{"compound": "(101)-oriented alpha-cristobalite SiO2 with 4.9 Q3 Si-OH surface sites per nm²", "system": "band of the skeletal bend at CH bonded to two C and Hf (mixed with the bend of CH bonded to two C and Hf; skeletal bend at Hf bonded to five C and three O; the higher in wavenumber of 2 such; 2 modes per cell) at the reacting site before the step O-Hf(C5H5)(OH)2* + H2O → O-Hf(OH)3* + CpH (earlier: HfCp(NMe2)3 binds at O-H and loses NMe2 as HNMe2, then H2O replaces the grafted group's NMe2 with OH, releasing HNMe2 (twice)), cell area 1.6 nm²", "method": "r2SCAN+rVV10", "assigned motion's contribution to the vibrational band [%]": 51}